DFT results

[DD-r2SCAN] monoclinic zirconia, molybdenum atom occupying a zirconium lattice site (Mo_Zr), μ_tot(q = +1) = 1 μB, μ_tot(q = 0) = 2 μB (remark: such barriers missed their lab check, and real ones can be far lower): Marcus barrier for conduction-band electron capture by the +1 charge state = 1.01 eV
[transition-state theory on r2SCAN+rVV10] methylated amorphous SiO2 (a model of SiOCH), with 2.8 Si-CH3 and 1.4 OH per nm², reaction [C2H3O2]* + CoCp2 → C5H5* + [C2H3O2]Co(C5H5) (CoCp2 = bis(cyclopentadienyl)cobalt) at a full inhibitor layer of acetic acid (bound by AcOH + OH* → C2H3O2* + H2O; 0.7 per nm²), 1.45 nm² cell, gas at 10 Pa (remark: not checked against measurements; a higher saddle may lie on the way; from a constrained structure, not a true saddle; its electronic state is in doubt; one patch of a glass that a learned potential made; the slab may have a lower form; with estimated vibrations): log10 of the attempt frequency for reaction from the adsorbed state in s⁻¹ at 250 °C = 12.4, log10[k(250 °C)/s⁻¹] for the adsorbed precursor state reacting = -11.7
[LAK on r2SCAN geometries] amorphous InGaZnO4 (cooled at 270 K/ps), O atom (bonded to 1 In and 2 Ga; 2.74 Å from the defect) at interstitial H (charge -1; as H on metal; nearest metals Ga at 1.7 Å, Ga at 1.8 Å, Ga at 2.5 Å, In at 2.8 Å and Ga at 3.2 Å) (remark: such values missed their lab check; a learned potential made the glass; usually not the lowest form at this charge; includes a lasting rearrangement of the glass): ¹⁷O NMR quadrupolar coupling parameter C_Q = 4.91 MHz
[DFT-PBEsol] W at the [1-100](11-23) STGB in hcp Ru (tilt axis [1-100], boundary plane (11-23)), areal solute density 1/0.83 nm⁻² (remark: only its sign in r2SCAN was checked against measurements): Rice-Wang change in work of separation per solute atom, solute at its most stable site on either fracture surface (negative if embrittling) = 0.05 eV
[r2SCAN+rVV10] bare TiN(100) surface, reaction MoOCl4 → MoOCl3* + Cl* at a full inhibitor layer of aniline (bound by aniline → C6H6N* + ½ H2; 4.5 per nm²), cell footprint 1.78 nm² (remark: not checked against measurements; other bonds change too): reaction energy with the products still adsorbed, referenced to the separated reactants = -1.11 eV
[hybrid DFT (HSE06)] c-silicon, scandium at a substitutional site (Sc_Si), total spin moment of 0 μB in the +1 charge state and 1 μB in the 0 charge state, with a metastable structure in the +1 charge state (remark: one charge would lose its carrier to a band): ε(+/0) − Ev = -0.04 eV, Ec − ε(+/0) = 1.18 eV
[r2SCAN+rVV10] clean Co(0001) surface, Mo atom (bonded to 6 C, and to 2 Co of the surface) of intact adsorbed Mo(CO)6, coverage 1.19 × 10¹⁴ cm⁻² (remark: at best metastable, as a reacted form is lower): minimum Mo–C bond length = 2.02 angstrom, maximum Mo–C bond length = 2.28 angstrom, shortest Mo(adsorbate)–Co(surface) bond length = 2.62 angstrom, d_max(Mo–Co_surf) = 2.66 angstrom, height above the topmost non-hydrogen atom of the adsorbate-free surface = 2.4 angstrom
[HSE06-D3(BJ)//r2SCAN+rVV10] amorphous Al2O3 surface with an F coverage of 7.2 nm⁻², reaction AlI2* + F* + SiI4(g) → AlI3* + SiFI3(g) at a top Al atom (originally bonded to 2 O and 2 F), simulation cell with a 1.11 nm² cross-section parallel to the surface (remark: not checked against measurements; a state may be metastable; one patch of a glass that a learned potential made; the surface is metastable, as it has a lower form): reaction energy of the ligand's uptake = 0.71 eV